DFT results

Calculations on a Ru substitutional on Ti (Ru_Ti) in tetragonal SrTiO3 [I4/mcm] (charge 0, spin 1, about C1 symmetry, nucleus: Ru with 6 O at 1.90 to 2.01 Å, part of the defect and with the most spin) with HSE (remark: transition-metal guests' couplings missed their lab check; some of the distortion may be the host's own; the orbital term is left out, and may be large) yield a smallest-magnitude principal value of the ¹⁰¹Ru hyperfine tensor of 36.9 MHz, a ¹⁰¹Ru HFC principal value Ai (middle in magnitude) of 90.5 MHz, a largest-magnitude principal value of the ¹⁰¹Ru hyperfine tensor of 90.5 MHz and a core-polarisation contribution to the isotropic ¹⁰¹Ru hyperfine constant of 20.6 MHz.

With HSE, we obtain for a substitutional Ru atom (Ru_C) in cubic diamond (C) (charge -1, spin 1/2, about C3v symmetry, nucleus: Ru with 12 C at 1.81 to 2.58 Å, part of the defect and with the most spin) (remark: transition-metal guests' couplings missed their lab check; the orbital term is left out, and may be large) a smallest-magnitude principal value of the ¹⁰¹Ru hyperfine tensor of 41.7 MHz, a ¹⁰¹Ru HFC principal value Ai (middle in magnitude) of 41.7 MHz, a largest-magnitude principal value of the ¹⁰¹Ru hyperfine tensor of -111 MHz and a core-polarisation contribution to the isotropic ¹⁰¹Ru hyperfine constant of 7.87 MHz.